Calculated properties

| compound | space group | theory | remark | enthalpy of formation [eV per atom] | experiment |
|---|---|---|---|---|---|
| Hf1 P2 Sc1 | I41/amd | HSE | doubtful: it includes the strain energy of another functional's geometry | -1.58 | - |
| FrAsH | C2/m | r²SCAN+SOC | doubtful: it includes the strain energy of another functional's geometry | -0.37 | - |
| SiO2 | C2/m | LDA | doubtful: it includes the strain energy of another functional's geometry | -3.09 | SiO2 (alpha, P3121): formation enthalpy = -910.94 kJ/mol (298 K) |
| La3 Ni1 Pt2 Sn3 | P-62m | PET-OMat-S (machine-learned potential) | - | -0.96 | - |
| NbRu3Ge2 | P4/mmm | vdW-DF-cx | doubtful: it includes the strain energy of another functional's geometry | -0.26 | - |
| holmium dodecaboride | Fm-3m | mBEEF | doubtful: it includes the strain energy of another functional's geometry | -0.24 | - |
| F6 Pd1 Tl2 | Fm-3m | GGA-PBEsol | - | -1.60 | - |
| Al2 Ni1 Sr1 | R-3m | HSE | doubtful: it includes the strain energy of another functional's geometry | -0.36 | - |